First-principles data

Q: What does r2SCAN+rVV10 + harmonic transition-state theory on rescaled r2SCAN geometries and vibrations give for O migration by the interstitial mechanism in TiB2 (P6/mmm) (in the fastest direction, within the (001) plane, under 1 bar of O2, as if the solution stayed dilute and no compound formed) (remark: not checked against measurements)?
A: The log10 permeability in atoms/(m·s) at 100 °C is -25.4, the log10 permeability in atoms/(m·s) at 400 °C is -6.4 and the log10 permeability in atoms/(m·s) at 800 °C is 2.5.

Task: estimate the LAK ΔSCF on r2SCAN geometries result for an O atom (neighbours In at 2.12 Å (which has 5 O), In at 2.17 Å (6 O), In at 2.17 Å (5 O)) in amorphous In-Ga oxide (In:Ga = 3:1) (defect-free, quenched sample 3) (remark: not checked against measurements; a learned potential made the glass).
Answer: XPS chemical shift ΔEb of the O 1s level relative to its mean in the defect-free film -0.04 eV

Task: estimate the B2GP-PLYP-D3(BJ)//ωB97X-D3(BJ) result for gaseous Ta(NEt)F3 (name: (ethylimido)trifluorotantalum) (remark: not checked against measurements).
Answer: ionization energy without geometry relaxation 10.15 eV, adiabatic IP 9.49 eV, EA_ad 0.52 eV and first VDE of the corresponding monoanion 1.88 eV

Q: What does CCSD(T)//ωB97X-D3(BJ) give for the reaction ScS(g) + e⁻ → Sc⁺(g) + S⁻(g) + e⁻ (remark: not checked against measurements)?
A: The thermochemical threshold at 0 K is 9.33 eV.

Q: What does optB88-vdW//rev-vdW-DF2 give for the reaction Ti(CH3CH(CH3)O)4* → Ti(CH3CH(CH3)O)3* + CH3CH(CH3)O* on Al-terminated γ-TiAl(110) (remark: this method puts whole depositions too far uphill)?
A: The reaction energy E_rxn, non-interacting separate adsorbates is 0.29 eV.

Task: estimate the r2SCAN meta-GGA result for an O atom (bonded to 3 In; 3.86 Å from the defect) at interstitial H (charge -1; as a hydroxyl; nearest metals In at 2.6 Å, Ga at 2.6 Å, Ga at 2.8 Å, In at 2.8 Å and In at 3.1 Å) in In-Ga-Zn oxide (amorphous, 10:1:1 metal atomic ratio) (remark: not checked against measurements; a learned potential made the glass; it may ionize in a larger cell; metals trap two of the electrons, and in HSE06 such forms are almost never as stable as charge +1; includes a lasting rearrangement of the glass; without the cell's charged background, about 0.2 eV higher per unit of positive charge; with the core hole its sign may differ).
Answer: initial-state chemical shift of the O 1s binding energy from its mean in the defect-free film -0.17 eV and initial-state ΔBE(O 1s) vs. the same atom without the defect -0.05 eV

Q: What does r2SCAN meta-GGA give for the indium–vacancy pair in Cu (Fm-3m) (at the energy minimum of the migration path) (remark: the same calculation in PBEsol missed its lab check)?
A: The relaxation volume is 5.2 Å3.

Q: What does HSE06 on r2SCAN geometries give for an O atom (of a hydroxyl; neighbours In at 2.10 Å (which has 5 O), Ga at 2.22 Å (5 O), In at 2.28 Å (7 O); H at 1.011 Å; 1.01 Å from the defect) at interstitial H (charge -1; as a hydroxyl; nearest metals In at 2.4 Å, Zn at 2.5 Å, Ga at 2.6 Å, Zn at 2.9 Å and In at 3.0 Å) in amorphous InGaZnO4 (remark: such values missed their lab check; a learned potential made the glass; the structure isn't a minimum in HSE06; it may ionize in a larger cell; metals trap two of the electrons, and in HSE06 such forms are almost never as stable as charge +1; the sign means little, as η is near 1)?
A: The C_Q (e²qQ/h) of ¹⁷O is 5.72 MHz and the EFG asymmetry parameter η is 0.74.

Q: What does r2SCAN ΔSCF on r2SCAN+rVV10 geometries give for a C atom (in C2H6N; bonded to 3 H and N; one of 2 alike) of the adsorbed product of the step Hf(NMe2)4 → Hf(NMe2)3* + NMe2* on pristine monoclinic HfO2(-111) (θ = 0.76 nm⁻²) (remark: its lab check passed, but had no case like this; the product may have lower forms)?
A: The C 1s XPS peak position on a binding-energy scale zeroed at the adsorbate-free surface's vacuum level and calibrated with one measured line is 289.88 eV.

Q: What does DFT (PBEsol) give for perovskite (BaTiO3)_8 containing 5 substitutional Zr at Ti positions (1 SQS cell, unstressed, sp. gr. Pm, apc ≤ bpc ≤ cpc) (remark: not checked against measurements; functionals give different space groups; includes local shifts around the defects)?
A: The average a-axis polar displacement of titanium atoms is 0.000 angstrom, the average polar displacement of Ti along b is 0.117 angstrom and the mean polar displacement Δ_Ti along c is 0.118 angstrom.

Q: What does r2SCAN+rVV10 give for a surface Zr atom (bonded to 6 O, and to N of the adsorbate; 1.5 Å below the adsorbate-free surface's top heavy atom; one of 2 alike) beside the adsorbed product of the step O-H* + Hf(NEtMe)4 → O-Hf(NEtMe)3* + HNEtMe on hydroxylated m-ZrO2(-111) slab with 4.5 bridge-bonded OH per nm² of surface (θ = 0.75 nm⁻²) (remark: the product may have lower forms)?
A: The minimum Zr–O bond length is 2.08 angstrom, the largest bond length d(Zr–O) is 2.31 angstrom and the surface–adsorbate Zr–N bond length is 2.52 angstrom.

Task: estimate the r2SCAN meta-GGA result for monoclinic (P21/c) Hf0.5Zr0.5O2 with Gd on 3.12% of the cation sites and F on 1.56% of the anion sites (stress-free, one quasi-random Zr16Hf15GdO63F cell).
Answer: mean static k value at fixed strain 18.8, smallest principal static relative permittivity, strain-clamped 15.5, second-largest principal static permittivity at constant strain 19.7 and maximum principal static dielectric constant, strain-clamped 21.2

Task: estimate the r2SCAN + defect scattering theory result for off-center H on Si's site in TiSi (Pnma) (remark: not checked against measurements; only the initial slope, as a whole at.% may add far less; may not be converged with the cell's size).
Answer: average residual resistivity per at.% over crystal directions, dilute limit 74.3 μΩ cm per at.%, specific residual resistivity along the a axis (dilute limit) 77.9 μΩ cm per at.%, specific residual resistivity along the b axis (dilute limit) 80.0 μΩ cm per at.% and Δρ0,c per at.% in the dilute limit 64.9 μΩ cm per at.%

Task: estimate the PBE0-D3(BJ) on r2SCAN+rVV10 geometries result for the reaction Si-O + H2S → Si-SH + H-O of one molecule with one Si-O bond in SiO2 (amorphous) (for cleavage of one 1.63 Å bond selected for a low transition-state energy, where the attacked Si has 4 O neighbors and the departing O has 2 Si neighbors, with an Si–O–Si angle of 117°) (remark: a learned potential made the glass).
Answer: computed band gap at Γ of the host cell before the molecule is added 8.30 eV, computed cell bandgap at the Γ point with the molecule adjacent, prior to reaction 6.19 eV, computed Eg (Γ point, TS) 7.03 eV and computed Γ-point band gap of the product supercell 6.25 eV

Q: What does PBEsol + Landauer transport give for C substituting for Si at the Σ3 (112)[1-10] symmetric tilt grain boundary in fluorite CoSi2 (areal solute density 2.89 atoms/nm²) (remark: the same calculation in r2SCAN missed its lab check on pure metals' clean boundaries; the solute changed the boundary's structure; may not be converged)?
A: The segregation-induced change in GB specific resistance is 0.96 fΩ m², the area-normalized resistance is 2.56 fΩ m², the mean electron reflectance is 67.7 % and the Landauer conductance per unit area is 0.2643 ×10¹⁵ S/m².

Q: What does r2SCAN+rVV10 give for a pseudomorphic Pd film on Ir(100) (2-layer film)?
A: The work function, φ is 5.14 eV, the shortest distance between the first layer and substrate Ir atoms is 2.73 angstrom, the mean Bader charge per first-layer atom is 0.04 e, the surface-layer spin moment per atom, magnitude, from Hirshfeld analysis is 0.00 μ_B and the surface-layer d-band centre with respect to the Fermi level is -1.82 eV.

Q: What does rev-vdW-DF2 give for MoO_ads → Mo_ads + O_ads on Mo5Si3(110), Si-terminated (remark: this method missed its lab check; the saddle has no imaginary mode on a rigid slab)?
A: The forward activation barrier from the adsorbed reactant is 0.72 eV.

Q: What does r2SCAN meta-GGA give for an O atom (bonded to 4 In; 2.66 Å from the defect) at interstitial H (charge -1; as a hydroxyl; nearest metals In at 2.4 Å, In at 2.6 Å, In at 2.7 Å, In at 2.8 Å and Ga at 3.1 Å) in amorphous InGaO_x (In/Ga = 2/1) (remark: not checked against measurements; a learned potential made the glass; metals trap two of the electrons, and in HSE06 such forms are almost never as stable as charge +1; without the cell's charged background, about 0.2 eV higher per unit of positive charge; with the core hole its sign may differ)?
A: The initial-state chemical shift of the O 1s binding energy from its mean in the defect-free film is 0.23 eV and the initial-state ΔBE(O 1s) vs. the same atom without the defect is 0.27 eV.

Task: estimate the PBE0-D3(BJ)/SMD//B3LYP-D4 result for aqueous Si–N cleavage of the SiF3-NH2 cluster model of SiN_x with water as the reactant and H3PO4 as the promoter (with 3 extra explicit water molecules and 1 M etchant, via an associative route) (remark: this method missed its lab check; ωB97M-V's Si-N barriers are far below those from measured etch rates).
Answer: ΔG‡ at 25 °C (maximum rise in G from the reactants or any prior on- or off-path minimum) 62.2 kJ mol⁻¹ and log10(k_Eyring/s⁻¹) per bond at 25 °C with 1 mol/L etchant 1.9

Task: estimate the HSE06-D3//r2SCAN+rVV10 result for TiI4 adsorption on Si(100)-2×1 with a single Cl on each atom of every dimer (coverage 0.85 per nm², reacted: split into TiClI3 (with Cl from the surface, unbound) and I (on Si), 1 I-Ti bond opened) (remark: not checked against measurements; other products may be lower).
Answer: E_ads for reactive adsorption from the gas phase (negative if exothermic) -0.82 eV

Q: What does B2GP-PLYP-D3(BJ)//ωB97X-D3(BJ) give for the gas-phase ion-pair formation e⁻ + 1-C4F8 → CF3CFCFCF2⁺ + F⁻ + e⁻ (parent molecule: octafluoro-1-butene) (remark: not checked against measurements)?
A: The thermochemical threshold at 0 K is 9.47 eV.

Q: What does optB88-vdW//r2SCAN+rVV10 give for the reaction N-H* + Mo(NtBu)2(NMe2)2 → N-Mo(NtBu)2(NMe2)* + HNMe2 (Mo(NtBu)2(NMe2)2 = bis(tert-butylimido)bis(dimethylamido)molybdenum) on a-Si3N4 with 4.3 NH2/nm² and 4.3 NH/nm² (2.33 nm² periodic slab model) (remark: not checked against measurements; its edge-sharing tetrahedra may be unusually reactive; one patch of a glass that a learned potential made; the slab has a lower form)?
A: The reaction energy to the fully separated products, referenced to the separated reactants is -0.90 eV.

Task: estimate the ωB97X-D3(BJ) result for the gas-phase oxidative addition Ir(acac)(cod) + HCl → IrH(acac)(cod)Cl (acac: acetylacetonate, cod: 1,5-cyclooctadiene).
Answer: ΔS‡ (298 K, 1 bar, singlet path, vs. separated reactants) -148.0 J/(mol K) and zero-point vibrational energy contribution to the enthalpy of activation from separated reactants along the singlet path 3.8 kJ mol⁻¹

Q: What does transition-state theory with Eckart tunneling on PW6B95-D3(BJ)//ωB97X-D3(BJ) give for the vapor-phase conversion of RhCl(CO)2 and Si2H6 into RhH(CO)2 and SiH3SiH2Cl by exchange of ligands (remark: not checked against measurements; one step's saddle wasn't found in DFT; overstated, as the saddle lies below the reactants; the pair may be trapped as a complex)?
A: The common logarithm of the high-pressure limiting rate coefficient in cm³ molecule⁻¹ s⁻¹ at 100 °C is -9.5, the common logarithm of the high-pressure limiting rate coefficient in cm³ molecule⁻¹ s⁻¹ at 200 °C is -9.6, the common logarithm of the high-pressure limiting rate coefficient in cm³ molecule⁻¹ s⁻¹ at 300 °C is -10.2 and the common logarithm of the high-pressure limiting rate coefficient in cm³ molecule⁻¹ s⁻¹ at 400 °C is -10.8.